clean Si(100)-p(2×2) surface with asymmetric dimers, Pt atom (bonded to 5 C, and to Si of the surface) of intact adsorbed Pt(MeCp)Me3, 0.85 nm⁻² coverage by r2SCAN+rVV10 (remark: partly dissociated, with a bond stretched by over 18%; at best metastable, as a reacted form is lower) -> smallest bonded Pt–C distance 2.05 angstrom, maximum Pt–C bond length 2.48 angstrom, Pt–Si bond length to the surface 2.27 angstrom, height z (z = 0 at the top heavy atom of the adsorbate-free surface) 1.9 angstrom
Rh(111) (clean surface), Pt atom (bonded to 4 C, and to 3 Rh of the surface) of intact adsorbed Pt(MeCp)Me3, 1.01 nm⁻² coverage by r2SCAN+rVV10 (remark: partly dissociated, with a bond stretched by over 18%) -> smallest bonded Pt–C distance 2.07 angstrom, maximum Pt–C bond length 2.20 angstrom, smallest r(Pt–Rh) to a substrate atom 2.57 angstrom, maximum Pt–Rh bond distance to the substrate 2.86 angstrom, height z (z = 0 at the top heavy atom of the adsorbate-free surface) 2.3 angstrom